| Formula | System | Method | Remark | Harmonic wavenumber [cm-1] |
|---|---|---|---|---|
| Si(100)-(2×1) with 0.5 ML NH₂ and 0.5 ML H (one of each on every dimer, NH₂ all on one side of the row) | band of the antisymmetric N-H stretch of weakly hydrogen-bonded NH2 bonded to Si (one mode per cell) at the reacting site after the step N-H* + MoO2Cl2 → N-MoO2Cl* + HCl, 1.2 nm² cell | rev-vdW-DF2 | the product may have lower forms | 3505 |